With DFT (PBEsol), we obtain for the (101) surface of LaRu2Sb2 (space group I4/mmm) (4.1 Å film) a vacuum work function of 4.5 eV.

Calculations on PdGeS (space group Pca21, #29) with PBEsol+DMFT yield a largest lasting magnetic moment of any d shell in the paramagnetic regime of 0.000 μ_B and an instantaneous d-shell moment (maximum over sites) of 0.867 μ_B.

With r2SCAN+SOC, we obtain for a (11-20)-oriented RaWF6 surface (space group R-3m, #166) (7.6 Å thick film) a γ_surf of 0.2 J/m2.

With r2SCAN meta-GGA, we obtain for a neutral H interstitial in Ba5Bi2O2 (space group P4/mmm) (36-atom cell, from the pure elements) (remark: doubtful) a formation energy E_f of 0.4 eV.

With r2SCAN meta-GGA, we obtain for a neutral Sr self-interstitial (Sr_i) in NaSrVF6 (space group P312, #149) (27-atom host supercell, chemical potentials taken from the elemental phases) a formation energy E_f of -2.0 eV.

With r2SCAN meta-GGA, we obtain for a (111)-oriented Pt3O4 surface (space group Pm-3n, #223) (8.1 Å thick film) a vacuum work function of 5.5 eV.

Calculations on Pb4SeTe2S (space group Cmmm, #65) with TASK yield a calculated band gap Eg of 1.1 eV.

Calculations on a (10-10)-oriented Sc3Ru2NiSn3 surface (space group P-62m, #189) (19.2 Å thick film) with r2SCAN meta-GGA yield a mean density of states in a window of roughly ±0.2 eV centred on EF of 0.742 states/eV per atom.